First-principles data

With r2SCAN, we obtain for Ra3Se2O9 (#194) an E_form of -1.83 eV/atom.
With r2SCAN+rVV10, we obtain for GaBa2Se4 (#14) an E_form of -1.69 eV/atom.
With HSEsol, we obtain for Y3SbO6 (R-3) an E_form of -3.04 eV/atom.
Calculations on YNaTe2 (#166) with r2SCAN+rVV10 yield an E_form of -1.58 eV/atom.
With r2SCAN, we obtain for Cs2Zn3S4 (Ibam) an E_form of -1.18 eV/atom.
Calculations on α-GaAgO2 (#166) with r2SCAN+rVV10 yield an E_form of -1.47 eV/atom.
Calculations on Au4Cu (#166) with r2SCAN yield an E_form of 0.00 eV/atom.
With r2SCAN, we obtain for Co3Ni2O8 (#44) an E_form of -1.17 eV/atom.
Calculations on Y2CaO4 (#63) with r2SCAN yield an E_form of -3.61 eV/atom.
Calculations on CuNb2Si2 (#71) with r2SCAN yield an E_form of -0.55 eV/atom.
With r2SCAN+rVV10, we obtain for FeYH4 (#63) an E_form of -0.47 eV/atom.
Calculations on AgMg2AlSe4 (I-42m) with HSE06 yield an E_form of -1.10 eV/atom.
Calculations on BiCdNa (#62) with r2SCAN+rVV10 yield an E_form of -0.32 eV/atom.
With r2SCAN+U, we obtain for WZn2O4 (#15) an E_form of -1.71 eV/atom.
Calculations on Zn7Mg24CuTe32 (#111) with r2SCAN+rVV10 yield an E_form of -0.86 eV/atom.
Calculations on MoZrO4 (#141) with r2SCAN yield an E_form of -2.80 eV/atom.
With HSE06, we obtain for Li4GeO4 (Cmcm) an E_form of -2.06 eV/atom.
Calculations on Gd2O5C (#63) with r2SCAN yield an E_form of -2.99 eV/atom.
With r2SCAN, we obtain for B20 CoSi (P213) an E_form of -0.47 eV/atom. Experiment gives it a formation enthalpy of -100 kJ/mol (298 K).
Calculations on Cd23Mg8BaSe32 (#111) with HSEsol yield an E_form of -0.93 eV/atom.
Calculations on ordered GeTe0.2Se0.8 (#8) with r2SCAN+rVV10 yield an E_form of -0.15 eV/atom.
With r2SCAN+rVV10, we obtain for In3BiTe2 (#139) an E_form of -0.28 eV/atom.
Calculations on Ge3AsP2 (#12) with r2SCAN+rVV10 yield an E_form of -0.03 eV/atom.
Calculations on InPtMg (#62) with r2SCAN yield an E_form of -0.66 eV/atom.